Simulation summary

Al3 Cu1 Ni4 (P4/mmm) | PET-OMat-S (machine-learned potential) | shear modulus (Hill average) 49.40 GPa | Young's modulus (Hill average) 134.5 GPa | elastic constant C11 172.4 GPa | elastic constant C12 158.6 GPa | elastic constant C13 149.4 GPa | elastic constant C33 195.8 GPa
Ba2SrAl2As4 (C2/m) | PBEsol | shear modulus (Hill average) 24.27 GPa | Young's modulus (Hill average) 60.97 GPa | Poisson's ratio (Hill average) 0.256 | longitudinal speed of sound in a polycrystal 3.912 km/s | transverse speed of sound in a polycrystal 2.240 km/s | elastic Debye temperature 246.0 K
Co1 Ru2 Sc3 (Cmmm) | SevenNet-0 (machine-learned potential) | shear modulus (Hill average) 37.89 GPa | Young's modulus (Hill average) 104.5 GPa | Poisson's ratio (Hill average) 0.379 | longitudinal speed of sound in a polycrystal 5.365 km/s | transverse speed of sound in a polycrystal 2.369 km/s | elastic Debye temperature 314.4 K
Ba3 Cl4 Eu1 H4 (I4mm) | PET-OMat-S (machine-learned potential) | shear modulus (Hill average) 17.77 GPa | Young's modulus (Hill average) 45.07 GPa | highest zone-centre vibration of the computed cell 888.3 cm⁻¹ | energy of mixing from EuHCl and BaHCl in the P4/nmm structure 15.84 meV/atom | Poisson's ratio (Hill average) 0.268 | longitudinal speed of sound in a polycrystal 3.601 km/s
CsKS2 (Imm2) | PBEsol | shear modulus (Hill average) 4.21 GPa | Young's modulus (Hill average) 11.49 GPa | Poisson's ratio (Hill average) 0.366 | longitudinal speed of sound in a polycrystal 2.740 km/s | transverse speed of sound in a polycrystal 1.261 km/s | elastic Debye temperature 126.9 K
Al2 Mn1 Pd1 (P4/mmm) | PET-OMat-S (machine-learned potential) | shear modulus (Hill average) 57.67 GPa | Young's modulus (Hill average) 152.5 GPa | elastic constant C11 237.2 GPa | elastic constant C12 70.48 GPa | elastic constant C13 130.3 GPa | elastic constant C33 156.9 GPa
Ag1 Hf1 Zr4 (P4/mmm) | PET-OMat-S (machine-learned potential) | shear modulus (Hill average) 37.44 GPa | Young's modulus (Hill average) 98.94 GPa | elastic constant C11 141.2 GPa | elastic constant C12 47.51 GPa | elastic constant C13 83.67 GPa | elastic constant C33 121.3 GPa
Ni1 S8 Zr4 (C2/m) | PET-OMat-S (machine-learned potential) | shear modulus (Hill average) 25.83 GPa | Young's modulus (Hill average) 66.72 GPa | Poisson's ratio (Hill average) 0.292 | longitudinal speed of sound in a polycrystal 4.533 km/s | transverse speed of sound in a polycrystal 2.458 km/s | elastic Debye temperature 299.2 K
Mg2SeS (P-4m2) | PBEsol | shear modulus (Hill average) 16.47 GPa | Young's modulus (Hill average) 44.77 GPa | energy of mixing from MgSe and MgS in the F-43m structure 7.051 meV/atom | Poisson's ratio (Hill average) 0.359 | longitudinal speed of sound in a polycrystal 5.238 km/s | transverse speed of sound in a polycrystal 2.456 km/s
Rb2ZrCl6 (I4/m) | HSE06 | shear modulus (Hill average) 2.89 GPa | Young's modulus (Hill average) 7.70 GPa | elastic constant C11 15.11 GPa | elastic constant C12 4.33 GPa | elastic constant C13 5.01 GPa | elastic constant C33 10.14 GPa
Ca1 Cu3 Ge3 O12 Si1 (R-3) | HSE06 | shear modulus (Hill average) 151.4 GPa | Young's modulus (Hill average) 377.1 GPa | largest spin moment on one atom 0.755 μB | energy of mixing from CaCu3Ge4O12 and CaCu3Si4O12 in the Im-3 structure 6.304 meV/atom | Poisson's ratio (Hill average) 0.245 | longitudinal speed of sound in a polycrystal 8.579 km/s
Cu2 Ge1 Se3 (Cmc2_1) | SevenNet-0 (machine-learned potential) | shear modulus (Hill average) 15.34 GPa | Young's modulus (Hill average) 42.30 GPa | Poisson's ratio (Hill average) 0.379 | longitudinal speed of sound in a polycrystal 3.804 km/s | transverse speed of sound in a polycrystal 1.682 km/s | elastic Debye temperature 200.8 K [expt.: Cu2 Ge1 Se3 (Imm2): transverse speed of sound = 2.41 km/s (298 K, ultrasonic); Cu2 Ge1 Se3 (high-temperature cubic, F-43m): longitudinal speed of sound = 4.02 km/s (polycrystal, ultrasonic); Cu2 Ge1 Se3 (tetragonal): Debye temperature = 168 K (300 K)]